Computed values

CuPbOS (space group P4/nmm) was studied in TM (remark: doubtful: the average over energy may be far from the value at the Fermi level itself, and can even change the other way), where its electronic DOS in a window of about ±0.2 eV centered on the Fermi energy equals 0.496 states/eV per atom. Within PBEsol, CrCu2Cs2Te4 (space group C2/m, #12) is found to have an electronic DOS in a window of about ±0.2 eV centered on the Fermi energy of 0.355 states/eV per atom, a spin polarisation in the vicinity of the Fermi level of 17.46 % and a largest local magnetic moment (spin contribution) of 3.047 μ_B. Ir8Si (space group I4/mmm, #139) (with the lattice vectors of Ni8Si) was studied in MN15-L, where its electronic DOS in a window of about ±0.2 eV centered on the Fermi energy equals 0.718 states/eV per atom. TaMo2W3Al2 (space group C2) (-1.5% biaxial strain in the (001) plane, other dimensions held) was studied in rev-vdW-DF2, where its electronic DOS in a window of about ±0.2 eV centered on the Fermi energy equals 0.294 states/eV per atom. Ni2FeTe4 (space group C2/m, #12) ((100) plane strained biaxially by +1%, remaining dimensions unchanged) was studied in PBEsol, where its electronic DOS in a window of about ±0.2 eV centered on the Fermi energy equals 0.814 states/eV per atom, its spin polarisation in the vicinity of the Fermi level equals -16.26 %, its largest local magnetic moment (spin contribution) equals 0.667 μ_B, its strain energy equals 2.398 meV atom⁻¹ and its average in-plane stress (tensile positive) equals 2.042 GPa. Ag3Ta2 (space group I4/mmm, #139) (with the lattice vectors of Ta2Cu3) was studied in HSE06, where its electronic DOS in a window of about ±0.2 eV centered on the Fermi energy equals 0.495 states/eV per atom. Ag7Co (space group Fm-3m, #225) was studied in r2SCAN (remark: not the ground state), where its electronic DOS in a window of about ±0.2 eV centered on the Fermi energy equals 0.286 states/eV per atom, its spin polarisation in the vicinity of the Fermi level equals -6.53 %, its arithmetic mean of the Voigt and Reuss shear moduli equals 36.93 GPa, its aggregate Young's modulus Y (VRH) equals 99.42 GPa, its elastic stiffness c11 equals 135.1 GPa and its elastic stiffness c12 equals 93.75 GPa. Within r2SCAN, Ir2PtAl3 (space group P4/mmm) (on the lattice of Co2PtAl3) is found to have an electronic DOS in a window of about ±0.2 eV centered on the Fermi energy of 0.183 states/eV per atom, an arithmetic mean of the Voigt and Reuss shear moduli of 149.6 GPa, an aggregate Young's modulus Y (VRH) of 397.2 GPa, an elastic stiffness c11 of 647.1 GPa, an elastic stiffness c12 of 215.3 GPa and an elastic stiffness c13 of 330.3 GPa. Sn4AuNi2 (space group R-3m, #166) (+1.2% (11-20) biaxial strain) was studied in r2SCAN, where its electronic DOS in a window of about ±0.2 eV centered on the Fermi energy equals 0.365 states/eV per atom, its strain energy equals 2.990 meV atom⁻¹ and its average in-plane stress (tensile positive) equals 1.960 GPa. Within r2SCAN, Al3Co2 (space group I4/mmm, #139) (at 4.5 gigapascals) is found to have an electronic DOS in a window of about ±0.2 eV centered on the Fermi energy of 0.263 states/eV per atom, a spin polarisation in the vicinity of the Fermi level of 58.42 % and a largest local magnetic moment (spin contribution) of 0.718 μ_B. Al2NbMo3N2 (space group P3m1, #156) was studied in r2SCAN, where its electronic DOS in a window of about ±0.2 eV centered on the Fermi energy equals 0.739 states/eV per atom. Ni7GeAs2 (space group I4/mmm, #139) was studied in r2SCAN, where its electronic DOS in a window of about ±0.2 eV centered on the Fermi energy equals 0.439 states/eV per atom. Within WC, hcp La is found to have an electronic DOS in a window of about ±0.2 eV centered on the Fermi energy of 1.842 states/eV per atom and a mean Fermi speed of 3.562 10⁵ m/s. PtCo4Nb (space group F-43m, #216) was studied in WC, where its electronic DOS in a window of about ±0.2 eV centered on the Fermi energy equals 1.700 states/eV per atom, its spin polarisation in the vicinity of the Fermi level equals -64.14 % and its largest local magnetic moment (spin contribution) equals 1.161 μ_B. GaZnGd (space group P63/mmc, #194) was studied in r2SCAN, where its electronic DOS in a window of about ±0.2 eV centered on the Fermi energy equals 0.443 states/eV per atom, its spin polarisation in the vicinity of the Fermi level equals -3.29 % and its largest local magnetic moment (spin contribution) equals 6.910 μ_B. PtVSe3Te (space group Cm, #8) (+3% (100) biaxial strain) was studied in rev-vdW-DF2 (remark: doubtful: the average over energy may be far from the value at the Fermi level itself, and can even change the other way), where its electronic DOS in a window of about ±0.2 eV centered on the Fermi energy equals 0.424 states/eV per atom and its spin polarisation in the vicinity of the Fermi level equals 42.09 %.